The 99Ru Mössbauer effect in Sc-Ru-Rh-Sn compound Sc$_{3}$Ru$_{2}$RhSn$_{3}$ [P-62m, #189] was studied in r2SCAN, where its chemical isomer shift of Ru relative to ruthenium metal equals -0.28 mm/s, its nuclear quadrupole coupling constant of ruthenium equals 0.76 mm/s, its ruthenium electric field gradient (V$_{zz}$) equals 9.76 ×10²¹ V/m² and its asymmetry parameter η of the Ru EFG tensor equals 0.00.
the cobalt indium arsenide CoInAs [Pmn2$_{1}$, #31] was studied in r2SCAN, where its bare conduction-electron plasma energy E$_{p}$ equals 3.03 eV, its smallest eigenvalue of the unscreened plasma frequency tensor equals 1.68 eV, its lowest plasmon energy ħω_pl equals 14.68 eV, its solar absorptance of an opaque sample equals 46 %, its visible light transmittance of a 10 nm film equals 18 % and its hyperbolic spectral bandwidth Δ(ħω) equals 0.22 eV.
Within r2SCAN, Ba2Au7Ga [P-4m2] is found to have a hyperbolic spectral bandwidth Δ(ħω) of 0.00 eV and an interband ε$_{2}$ averaged over 800–2500 nm of 30.
Within r2SCAN+rVV10, BaGa2SnSe6 [C2/c] is found to have a barium electric field gradient (V$_{zz}$) of 8.57 ×10²¹ V/m², an asymmetry parameter η of the Ba EFG tensor of 0.72, an abs(C$_{Q}$) for Ba of 48.9 MHz, a Ba NQR frequency ν$_{NQR}$ (highest line) of 26.5 MHz, a gallium electric field gradient (V$_{zz}$) of -3.83 ×10²¹ V/m² and an asymmetry parameter η of the Ga EFG tensor of 0.32.
Within HSE06, TlCdO$_{5}$As [C2/c, #15] is found to have a theoretical min. direct gap of 2.57 eV, a theoretical band gap in the presence of spin-orbit coupling of 2.24 eV and a theoretical smallest direct gap including spin–orbit coupling (SOC) of 2.56 eV.
Within r2SCAN, LaPt2Si3 [I4/mmm] is found to have an average partial charge on lanthanum by Bader partitioning of 1.60 e, an average partial charge on platinum by Bader partitioning of -1.56 e and an average partial charge on silicon by Bader partitioning of 0.51 e.
Within HSE06, the silver gold fluoride Ag$_{5}$AuF$_{6}$ [C2/m, #12] is found to have a theoretical min. direct gap of 2.15 eV, a theoretical band gap in the presence of spin-orbit coupling of 1.76 eV and a theoretical smallest direct gap including spin–orbit coupling (SOC) of 2.15 eV.
C$_{10}$H$_{8}$CaCuO$_{11}$ [C2/c, #15] was studied in r2SCAN+rVV10, where its volume equals 10.5 Å³ per atom.
Within r2SCAN, C$_{10}$H$_{17}$Br$_{2}$N$_{3}$ [P2$_{1}$, #4] is found to have a r²SCAN bandgap excluding SOC of 3.20 eV.
the Rb-Pt-Bi compound RbPtBi [C2/m, #12] was studied in r2SCAN+rVV10, where its volume equals 31.5 Å³ per atom.
the Ir-Ta-Ga compound Ir$_{2}$TaGa [P4/mmm, #123] was studied in r2SCAN (remark: metallic, and in good metals electrons carry most of the heat), where its carrier thermal conductivity LσT at room temperature calculated with PBEsol equals 89 W/(m K), its B/G equals 2.14, its speed of longitudinal sound waves equals 5.00 km/s, its transverse wave speed c$_{T}$ equals 2.68 km/s, its average elastic wave velocity v$_{m}$ equals 3.00 km/s, its Θ$_{D}$ equals 363 K and its minimum lattice thermal conductivity equals 0.96 W/(m K).
the potassium protactinium tungsten oxide KPaWO$_{6}$ [Imma, #74] was studied in r2SCAN, where its ΔE(VB1–VB2) equals 0.04 eV.
the Hf-Ni-Cu compound Hf$_{4}$Ni$_{3}$Cu [Pmm2, #25] was studied in r2SCAN, where its ratio of absorption cross-section to particle volume for a small sphere suspended in water at wavelengths of 400 to 700 nm equals 16 μm²/μm³ and its ratio of absorption cross-section to particle volume for a small sphere suspended in water at wavelengths of 700 to 1350 nm equals 5.1 μm²/μm³.
Within r2SCAN+U+rVV10 shifted to the HSE06 gap, Rb2CaMnCl6 [Fm-3m] is found to have a long-wavelength limit of the optical refractive index n$_{∞}$ of 1.67, a clamped-ion dielectric permittivity ε(∞) of 2.80, an index of refraction at 589 nm of 1.70, a reciprocal dispersive power of 46, a photon energy at which the direct absorption coefficient reaches 1 μm⁻¹ of 6.42 eV and a theoretical onset–gap separation (E$_{onset}$ − E$_{gap}$) of 0.71 eV.
Sc2Pt3Si5 [Cmc21] was studied in r2SCAN, where its shortest Pt–Si distance equals 2.37 Å, its shortest Sc–Pt distance equals 2.68 Å and its shortest Sc–Si distance equals 2.78 Å.
the strontium arsenide Sr$_{4}$As [Pm-3m, #221] was studied in r2SCAN+rVV10, where its arsenic electric field gradient (V$_{zz}$) equals 0.00 ×10²¹ V/m².
Within r2SCAN+U, MgCr$_{2}$Sb$_{2}$P$_{4}$O$_{16}$ [P-1, #2] is found to have a magnesium electric field gradient (V$_{zz}$) of -2.40 ×10²¹ V/m², an asymmetry parameter η of the Mg EFG tensor of 0.37, an abs(C$_{Q}$) for Mg of 11.5 MHz, a Mg NQR frequency ν$_{NQR}$ (highest line) of 3.38 MHz, a chromium electric field gradient (V$_{zz}$) of -2.86 ×10²¹ V/m² and an asymmetry parameter η of the Cr EFG tensor of 0.94.
CaMg14Co [P-6m2] was studied in r2SCAN, where its theoretical bandgap equals 0.00 eV.
Within r2SCAN, Sr3Pd4Zn2 [C2/m] is found to have an average partial charge on strontium by Bader partitioning of 1.36 e, an average partial charge on palladium by Bader partitioning of -1.01 e and an average partial charge on zinc by Bader partitioning of -0.01 e.
CuIn2SbO6 [R3] was studied in HSE06, where its theoretical min. direct gap equals 0.56 eV, its theoretical band gap in the presence of spin-orbit coupling equals 0.46 eV and its theoretical smallest direct gap including spin–orbit coupling (SOC) equals 0.47 eV.
Within r2SCAN, Ni5Al2Si [Pbam] is found to have a bulk modulus B$_{0}$ of 198 GPa.
Within r2SCAN, D022 Al$_{3}$V is found to have a density of states at the Fermi level of 0.17 per eV per atom.
MnBi$_{2}$GeS$_{6}$ [R3, #146] was studied in r2SCAN, where its average spin moment per Mn atom including induced moments equals 4.86 Bohr magnetons.
the rubidium yttrium hafnium sulfide Rb$_{4}$Y$_{3}$HfS$_{8}$ [R-3m, #166] was studied in r2SCAN+rVV10, where its volume equals 25.9 Å³ per atom.